DFT results

1. alpha-RbC2N3: HSE06@PBE computed bandgap energy 5.83 eV
2. Ga3Al3As2Sb4 (P1, triclinic), tin atom occupying an aluminum lattice site (Sn_Al) (next to 2 As and 2 Sb), 1 in 6: DFT (PBEsol) unit-cell parameter a 4.288 Å, unit-cell parameter b 7.400 Å, unit-cell parameter c 11.25 Å, average nearest-neighbor distance at the 4-coordinate dopant site 2.781 Å, relative change in volume per atom 2.485 %